Calculated properties

Crystal, Space group, Theory, Result
Cd2SeCl2, "P-3m1, no. 164", r2SCAN+rVV10, density-of-states mass of the electrons 0.85 mₑ; electron mass in the lightest direction 0.27 mₑ; electron mass in the heaviest direction 0.93 mₑ; electrons' distance to the next band at their edge 3.22 eV; density-of-states mass of the holes 4.04 mₑ; hole mass in the lightest direction 0.86 mₑ
AlHf2, "I4/mcm, no. 140", r2SCAN+rVV10, highest plasma frequency of any direction 4.67 eV; difference between the highest and the lowest plasma frequency 1.66 eV
Ba2GeI6, "P-3, no. 147", r2SCAN+rVV10, density 5.26 g/cm³; energy above competing phases 44 meV/atom; cohesive energy 3.37 eV/atom
Mg2Ca, "P6_3/mmc, no. 194", DFT-PBEsol, phonon-limited resistivity at 300 K 11.1 μΩ cm